Computed values

crystal, theory, energy change from the start [eV]
"Si: silicon with 4 Si added, in charge state +2, structure e881fa", DFT (r2SCAN), -0.73